DFT results

TiC(100) (clean surface), tetrakis(dimethylamido)hafnium adsorbed, A = 1.21 nm² per cell
functional: r2SCAN+rVV10
closest approach of the molecule's Hf to any surface C atom: 2.42 angstrom
closest approach of the molecule's N to any surface Ti atom: 2.28 angstrom
maximum Hf-N bond elongation upon adsorption: 8 %
total Bader charge of the adsorbed molecule: -0.11 e